hydroxylated α-Al<sub>2</sub>O<sub>3</sub>(0001) slab carrying 15.3 bridging OH groups per square nanometre, reaction O-H* + SiI4 → O-SiI3* + HI (first ligand exchange), in-plane supercell area of 1.37 nm² by HSE06-D3(BJ)//r²SCAN+rVV10 → computed E<sub>LUMO</sub> − E<sub>HOMO</sub> of the thin slab before the step (surface states counted) 5.65 eV, highest occupied level of the slab relative to the vacuum level before the reaction -6.32 eV, E<sub>LUMO</sub> − E<sub>vac</sub> of the slab before reaction -0.67 eV, computed electronic gap of the thin slab model with its surface states following the reaction and release of any volatile product 4.41 eV, slab HOMO energy vs. vacuum after reaction (any gas-phase product removed) -6.94 eV, slab ε<sub>LUMO</sub> referenced to the vacuum level (after the step, any evolved gas removed) -2.53 eV
amorphous indium gallium oxide with an atomic In:Ga ratio of 1:2, O atom (bonded to 1 In and 2 Ga; 3.38 Å from the defect) at interstitial H (charge -1; as H on metal; nearest metals In at 1.8 Å, In at 1.9 Å, Ga at 2.6 Å, Ga at 3.0 Å and Ga at 3.1 Å) by r²SCAN (remark: such values missed their lab check; a learned potential made the glass; usually not the lowest form at this charge; includes a lasting rearrangement of the glass) → ¹⁷O quadrupole coupling C_Q (eQV_zz/h) 5.05 MHz, η<sub>Q</sub> 0.17
zinc-blende GaAs, nitrogen–hydrogen defect pair (N<sub>As</sub>–H<sub>i</sub>), M<sub>tot</sub> = 0 μ_B at q = +1, M<sub>tot</sub> = 1 μ_B at q = 0 by HISS (remark: such values missed their lab check) → emission FWHM at 0 K for electron capture in charge state +1 0.12 eV, PL FWHM (0 K, hole capture, initial charge 0) 0.21 eV
amorphous Ta3N5, reaction Ta-N + NH3 → Ta-NH2 + H-N of one molecule with one Ta-N bond, at one 2.2 Å bond picked for a low transition state and for a low product, with the attacked Ta bonded to 6 N, and the leaving N to 3 Ta at angles of 94° and 172° to the bond by r²SCAN+rVV10 (remark: a learned potential made the glass; other bonds change too; the attacked bond doesn't fully break) → transition-state ΔZPE with respect to the free molecule and the bare glass 0.02 eV, ZPE(products) − ZPE(free reactant molecule) − ZPE(empty glass) 0.14 eV
reaction MoH2(EtCp)2* → MoH2(cyclo[C(CH2CH2)CHCHCHCH])(EtCp)* + H* on Mo(110) precovered with 9.1 H per nm², in-plane cell area 1.75 nm² by rev-vdW-DF2 (remark: this method missed its lab check on clean surfaces' barriers) → E<sub>TS</sub> relative to the gas-phase reactant -3.46 eV, ΔΔE_TS (covered − clean, each vs. gas phase) 0.61 eV
a Si dangling bond (backed by two Si and one O) with Sb in place of the Si near the interface of Al2O3 on Si(001), 0.6 Å into the Si from interface 2, the lower (001) face of Si against Al2O3 by HSE06 (remark: one site in one model; shallow levels aren't counted) → charge state of lowest formation energy with E<sub>F</sub> at the silicon valence band edge 0.00 e, equilibrium charge state at E<sub>F</sub> = E<sub>C</sub> in Si -2 e
wurtzite ZnO, aluminum–copper defect pair (AlZn–CuZn), charge +1, spin 1/2, about Cs symmetry, nucleus: Zn with 4 O at 1.96 to 1.97 Å, 3.28 Å from the atom with the most spin, mean of 2 alike by HSE06 (remark: the isotropic part lacks core polarization) → principal component of A(⁶⁷Zn) with the smallest absolute value -0.90 MHz, ⁶⁷Zn principal hyperfine coupling constant (intermediate in magnitude) -1.38 MHz, ⁶⁷Zn principal hyperfine coupling constant (largest in magnitude) -1.48 MHz
silicon atom replacing molybdenum next to a missing sulfur atom in a free-standing 2H-MoS<sub>2</sub> monolayer by r²SCAN+rVV10 + SOC (remark: such values missed their lab check) → (-1/-2) thermodynamic transition level above the valence band edge 2.31 eV, (-1/-2) thermodynamic transition level below the conduction band edge -0.58 eV, CTL (-1/-2) w.r.t. vacuum -3.81 eV
amorphous InGaZnO<sub>4</sub> slab bearing 6.9 OH per square nanometer of surface, band of the symmetric Zr-O stretch of OH bonded to In and Zr (one mode per cell) at the reacting site after the step O-ZrCl3* + H2O → O-ZrCl2(OH)* + HCl (earlier: ZrCl4 binds at O-H and loses Cl as HCl), in-plane cell area of 1.2 nm² by PBEsol (remark: such values missed their lab check in r2SCAN+rVV10; one small patch, and a learned potential made the glass; other bonds also changed, which the equation doesn't show; the product may have lower forms; less sure, as it couples to atoms that were held) → ω<sub>harm</sub> 560 1/cm
amorphous In-Ga-Zn oxide (In:Ga:Zn = 3:2:1), O atom (bonded to 3 In and 1 Zn; 3.38 Å from the defect) at an O vacancy (charge 0; the missing O was bonded to 1 In, 1 Ga and 2 Zn; nearest metals In at 1.7 Å, Zn at 1.9 Å, Zn at 2.2 Å, Ga at 2.6 Å and In at 3.6 Å) by r²SCAN (remark: not checked against measurements; a learned potential made the glass; includes a lasting rearrangement of the glass; with the core hole its sign may differ) → O 1s BE shift (initial state only) vs. mean O BE of the defect-free film 0.06 eV, initial-state contribution to the O 1s binding energy shift, referenced to the same atom with no defect present 0.03 eV
gaseous TeCl(NHtBu), name: (tert-butylamido)chlorotellurium by binary-encounter-Bethe (BEB) theory on G0W0 levels//ωB97X-D3(BJ) (remark: not checked against measurements) → total electron ionization cross section at 10 eV 0.625 Å², total electron ionization cross section at 12 eV 1.63 Å², total electron ionization cross section at 15 eV 4.43 Å², total electron ionization cross section at 20 eV 9.74 Å², total electron ionization cross section at 30 eV 17.0 Å², total electron ionization cross section at 50 eV 22.3 Å²
monoclinic HfO<sub>2</sub>, tungsten–oxygen defect pair (W<sub>Hf</sub>–O<sub>i</sub>), charge +1, spin 1/2, about C1 symmetry, nucleus: W with 7 O at 1.87 to 2.29 Å, part of the defect, 3.72 Å from the atom with the most spin by HSE06 (remark: this charge is never the stable one) → Voronoi spin population of the atom -0.001 electrons, d-orbital spin population in the atom's PAW sphere -0.001 electrons
reaction Rh(MeCp)(chd)* → Rh(chd)* + (MeCp)* on Rh(111) precovered with 1.3 (MeCp) per nm², 1.57 nm² cell, chd: 1,3-cyclohexadiene by optB88-vdW//rev-vdW-DF2 (remark: the same calculation in rev-vdW-DF2 missed its lab check on clean surfaces' barriers; the clean surface's value is doubtful; the saddle is mainly another motion than the bond's breaking) → ΔΔE_TS (covered − clean, each vs. gas phase) 0.54 eV
acetone adsorbed on Si(111), with one H on each top Si atom, non-dissociative adsorption, θ = 0.87 nm⁻² by r²SCAN+rVV10 (remark: at best metastable, as a reacted form is lower in r2SCAN+rVV10) → sum of the net atomic Bader charges over the adsorbate -0.01 e, ΔE<sub>vac</sub> on adsorption -0.41 eV
amorphous indium zinc oxide with an atomic In:Zn ratio of 5:1, O atom (bonded to 2 In and 1 Zn; 2.96 Å from the defect) at interstitial H (charge -1; as H on metal; nearest metals In at 1.8 Å, Zn at 1.9 Å, In at 2.8 Å, Zn at 2.9 Å and In at 2.9 Å) by HSE06 on r²SCAN geometries (remark: such values missed their lab check; a learned potential made the glass; usually not the lowest form at this charge) → ¹⁷O quadrupole coupling C_Q (eQV_zz/h) 5.07 MHz
luzonite Ga<sub>0.75</sub>Al<sub>0.25</sub>As (#215), tungsten replacing gallium (WGa), ordered phase of the alloy by r²SCAN with HSE06 band edges (remark: spin-orbit coupling matters here, and is left out; less sure for a partly filled d or f shell) → (+1/0) thermodynamic transition level above the valence band edge 0.98 eV, (+1/0) thermodynamic transition level below the conduction band edge 0.69 eV, (0/-1) thermodynamic transition level above the valence band edge 1.51 eV, (0/-1) thermodynamic transition level below the conduction band edge 0.16 eV